Calculations on a N atom occupying an O lattice site (NO) in corundum (alumina) (charge +2, spin 1/2, about C1 symmetry, nucleus: Al with 6 O at 1.84 to 2.04 Å, 2.88 Å from the atom with the most spin) with DD-PBE0 on HSE06 geometries yield an aluminum-27 nuclear quadrupole coupling eQV_zz/h of 6.36 MHz and a Voronoi spin population of the atom of 0.008 electrons.